{"compound": "adsorbed Mo monomer on compressively strained Ag(111) (1.5%, biaxial)", "method": "transition-state theory on RPBE with r2SCAN+rVV10's prefactor", "remark": "not checked against measurements; only a scale, as the barrier is under 3 kT", "rate per path of hopping in the easiest direction (25 °C) [s⁻¹]": 4.4e+11, "rate per path of hopping in the easiest direction (100 °C) [s⁻¹]": 5.3e+11, "rate per path of hopping in the easiest direction (250 °C) [s⁻¹]": 6.6e+11, "rate per path of hopping in the easiest direction (400 °C) [s⁻¹]": 7.4e+11}